Simulation summary

formula & symmetry & method & remark & result \\
\hline
monoclinic C$_8$H$_4$N$_4$S$_2$ & P2$_1$/c & r2SCAN+rVV10 & - & energy above the ground-state hull 298 meV per atom; cohesive energy (E$_{coh}$) 5.19 eV/atom; volumetric mass density 1.76 g/cm³ \\
orthorhombic SrAu$_2$GeSe$_4$ & I222 & r2SCAN+rVV10 & - & C$_{11}$ 80.6 GPa; C$_{12}$ 18.3 GPa; C$_{13}$ 32.8 GPa; C$_{22}$ 48.2 GPa; C$_{23}$ 24.4 GPa; C$_{33}$ 33.8 GPa \\
orthorhombic CeRhAs & Pnma & r2SCAN meta-GGA & - & Ce 5d PDOS per atom integrated over occupied states 2.3; mean energy of the filled cerium 5d states measured from the valence band edge -2.78 eV; Ce 4f PDOS per atom integrated over occupied states 1.1; mean energy of the filled cerium 4f states measured from the valence band edge -0.86 eV; Rh 4d PDOS per atom integrated over occupied states 8.3; mean energy of the filled rhodium 4d states measured from the valence band edge -2.58 eV \\
tetragonal CsK$_2$TaTe$_4$ & I$\bar{4}$2m & r2SCAN+rVV10 & - & energy above the ground-state hull 35 meV per atom; cohesive energy (E$_{coh}$) 3.56 eV/atom; volumetric mass density 4.59 g/cm³; spin-orbit-corrected formation energy per atom -0.940 eV/atom \\
Sr3Co2NbO9 & C2 & r2SCAN+U & - & mean Bader charge on strontium atoms 1.64 e; mean Bader charge on cobalt atoms 1.75 e; mean Bader charge on niobium atoms 2.81 e; mean Bader charge on oxygen atoms -1.25 e \\
tetragonal AgSbOSe & P4/nmm & HSE06 hybrid DFT & - & computed E$_g$ (direct) 1.29 eV; computed E$_g$^SOC 0.64 eV; computed SOC-corrected minimum direct gap 1.16 eV \\
3R-NbSe$_2$ & - & r2SCAN+rVV10 & - & ρλ product along the least favorable axis 162 ×10⁻¹⁶ Ω m²; current spin polarization 29 % \\
hexagonal LuAuSi & P$\bar{6}$m2 & r2SCAN meta-GGA & - & Lu 5d PDOS per atom integrated over occupied states 2.3; mean energy of the filled lutetium 5d states measured from the Fermi level -3.79 eV; Lu 4f PDOS per atom integrated over occupied states 14; mean energy of the filled lutetium 4f states measured from the Fermi level -5.66 eV; Au 5d PDOS per atom integrated over occupied states 9.5; mean energy of the filled gold 5d states measured from the Fermi level -6.30 eV \\
Ti6AgBi2 & P-62m & r2SCAN meta-GGA & - & magnetic moment 0.00 Bohr magnetons per atom \\
orthorhombic BaSr$_7$Cu$_2$Co$_6$O$_{24}$ & Amm2 & r2SCAN+U & - & PDOS(E$_F$) of barium 5d orbitals per eV per atom of Ba 0.018; PDOS(E$_F$) of strontium 4d orbitals per eV per atom of Sr 0.019; PDOS(E$_F$) of copper 3d orbitals per eV per atom of Cu 0.47; PDOS(E$_F$) of cobalt 3d orbitals per eV per atom of Co 0.15; PDOS(E$_F$) of oxygen 2p orbitals per eV per atom of O 0.49 \\
orthorhombic BaTeO$_4$ & Pbcn & r2SCAN meta-GGA & - & effective electron mass in the c direction 0.53 m₀; effective electron mass in the b direction 0.61 m₀; effective electron mass in the a direction 0.73 m₀ \\
Fe2Ni3Rh4 & C2/m & r2SCAN meta-GGA & - & average Bader volume per Fe atom 10.4 Å3; average Bader volume per Ni atom 11.0 Å3; average Bader volume per Rh atom 14.9 Å3 \\
monoclinic Y$_3$Pt$_2$Ge$_4$ & C2/m & r2SCAN meta-GGA & - & Re(ε) at 633 nm 0.90; Im(ε) at 633 nm 16 \\
cubic MgMnCu$_4$ & F$\bar{4}$3m & r2SCAN with spin–orbit coupling & - & m$_L$(Mn) with spins along the a direction 0.003 μB; m$_L$(Cu) with spins along the a direction 0.003 μB \\
tetragonal Ce$_4$AmN$_5$ & I4/mmm & r2SCAN meta-GGA & - & unscreened plasma energy of the conduction electrons 2.42 eV; lowest bare plasma energy over all polarisations 1.70 eV; lowest plasmon energy 12.96 eV; total solar absorptance of an opaque surface 64 %; visible transmittance T$_{vis}$ at a film thickness of 10 nm 51 %; bandwidth of hyperbolic dispersion 0.00 eV \\
orthorhombic CsSr$_2$GaO$_4$ & Cmcm & r2SCAN with spin–orbit coupling & - & r2SCAN+SOC band gap 3.01 eV \\
triclinic Bi$_6$MgNb$_3$O$_{18}$ & P1 & r2SCAN meta-GGA & - & C$_{45}$ 0.0 GPa; C$_{46}$ 0.0 GPa; C$_{56}$ -3.2 GPa \\
tetragonal Ti$_9$NbAl$_2$ & P4/mmm & r2SCAN meta-GGA & - & ω$_p$ 2.42 eV; Fermi velocity v$_F$ (rms) 1.82 ×10⁵ m/s; ρ·λ 16.9 ×10⁻¹⁶ Ω m²; min. plasma freq. 2.32 eV; maximum plasma energy ħω_p 2.46 eV; ρ × λ (best axis) 16.4 ×10⁻¹⁶ Ω m² \\
BaRuZnGa2 & P4/mmm & r2SCAN meta-GGA & - & CIE 1976 lightness 70; CIE 1976 a* coordinate 0.00; colour coordinate b* -3; CIELAB chroma 3 \\
KLi2Au2As2 & R-3m & r2SCAN meta-GGA & - & ω$_p$ 3.96 eV; Fermi velocity v$_F$ (rms) 9.32 ×10⁵ m/s; ρ·λ 29.4 ×10⁻¹⁶ Ω m²; min. plasma freq. 0.15 eV; maximum plasma energy ħω_p 4.85 eV; ρ × λ (best axis) 19.6 ×10⁻¹⁶ Ω m² \\
hexagonal Y$_2$RuAl$_3$ & P6$_3$/mmc & r2SCAN meta-GGA & - & CIE 1976 lightness 78; CIE 1976 a* coordinate -2; colour coordinate b* 4; CIELAB chroma 5 \\
hexagonal MnPt$_3$ & P6$_3$/mmc & r2SCAN meta-GGA & - & average imaginary part of the interband relative permittivity (800–2500 nm) 40 \\
monoclinic CsRbCo$_2$Cl$_6$ & C2/c & r2SCAN+U+rVV10 & - & average Bader volume per Cs atom 39.6 Å3; average Bader volume per Rb atom 27.5 Å3; average Bader volume per Co atom 13.1 Å3; average Bader volume per Cl atom 34.3 Å3 \\
tetragonal Sm$_5$Tl$_3$ & I4/mcm & r2SCAN meta-GGA & - & ω$_p$ 1.95 eV; Fermi velocity v$_F$ (rms) 2.85 ×10⁵ m/s; ρ·λ 42.6 ×10⁻¹⁶ Ω m²; min. plasma freq. 1.30 eV; maximum plasma energy ħω_p 2.83 eV; ρ × λ (best axis) 23.3 ×10⁻¹⁶ Ω m² \\
Eu2IrH6 & Fm-3m & r2SCAN meta-GGA & - & Ir–H nearest-neighbor distance 1.71 Å; Eu–H nearest-neighbor distance 2.66 Å \\
hexagonal UPtGa & P$\bar{6}$2m & r2SCAN meta-GGA & metallic, and in good metals electrons carry most of the heat & K/G 2.49; longitudinal sound velocity 3.72 km/s; sound velocity v$_T$ (shear mode) 1.90 km/s; Debye velocity 2.13 km/s; T$_D$ 234 K; minimum lattice thermal conductivity 0.57 W/m-K \\
rhombohedral ScZn$_{17}$Al & R3m & r2SCAN meta-GGA & - & imaginary part of the interband dielectric function at 3 eV 17; imaginary part of the interband dielectric function at 5 eV 3.5 \\
LaSc4Au5 & P4/mmm & r2SCAN meta-GGA & - & bandwidth of hyperbolic dispersion 0.00 eV; average imaginary part of the interband relative permittivity (800–2500 nm) 33 \\
La2Cu3AlGe4 & P-4m2 & r2SCAN meta-GGA & - & ρλ product along the least favorable axis 104 ×10⁻¹⁶ Ω m² \\
rhombohedral Mn$_4$FeCo$_{10}$Ga$_5$ & R$\bar{3}$m & r2SCAN meta-GGA & - & Mn 3d PDOS per atom integrated over occupied states 5.7; mean energy of the filled manganese 3d states measured from the Fermi level -2.24 eV; Fe 3d PDOS per atom integrated over occupied states 6.6; mean energy of the filled iron 3d states measured from the Fermi level -2.96 eV; Co 3d PDOS per atom integrated over occupied states 7.9; mean energy of the filled cobalt 3d states measured from the Fermi level -1.79 eV \\
tetragonal MgHfCu$_2$ & P4/mmm & r2SCAN meta-GGA & - & CIE 1976 lightness 77; CIE 1976 a* coordinate 6; colour coordinate b* 7; CIELAB chroma 10 \\
monoclinic CrSb$_2$Se$_4$ & C2/m & r2SCAN+rVV10 & - & PDOS(E$_F$) of chromium 3d orbitals per eV per atom of Cr 0.50; PDOS(E$_F$) of antimony 5s orbitals per eV per atom of Sb 0.014; PDOS(E$_F$) of antimony 5p orbitals per eV per atom of Sb 0.15; PDOS(E$_F$) of selenium 4p orbitals per eV per atom of Se 0.098 \\